Computed values

When tetragonal Cd2NiRh in P4/mmm is calculated with MACE-MPA-0 (machine-learned potential) (remark: doubtful: it relaxed to a cell whose proportions differ from the given one's by over 8%), the K_0 is 114 GPa.
We ran PET-OMat-S (machine-learned potential) on orthorhombic PdIrSi2 in Pmn21 and found that its K_0 is 184 GPa.